First-principles data

Sc2Cu2Sn [P4/mbm], (100) surface, 7.1 Å film
functional: DFT-LDA
remark: doubtful: it includes the strain energy of another functional's geometry
E_surf: 1.63 J m-2